AlN (space group P63mc, #186), (10-10) cleavage through a layer of substitutional Be on Al sites, wurtzite-type, 1 Be per 4 planar primitive cells (1.62 at./nm²), electrically neutral cell, fracture through the 1.79 Å gap between atomic planes, Al and N in the outermost layer of each face
functional: r²SCAN
remark: not checked against measurements; may depend on the slab's thickness
change in relaxed ideal work of fracture per Be atom (energy at the new surface minus that in the bulk, negative if embrittling): -2.01 eV
relative change in relaxed work of separation with respect to the pure crystal: -10.8 %
Griffith work of fracture after relaxation (both fracture surfaces together): 4.32 J m-2

Ru (space group P63/mmc, #194), (0001) cleavage through a layer of substitutional Be on Ru sites, beryllium sheet concentration 3.95/nm², equivalent to 1 in every 4 primitive planar cells, neutral supercell, split at an interlayer distance of 2.13 Å
functional: r²SCAN
remark: this method missed its lab check
change in relaxed ideal work of fracture per Be atom (energy at the new surface minus that in the bulk, negative if embrittling): -0.80 eV
relative change in relaxed work of separation with respect to the pure crystal: -8.8 %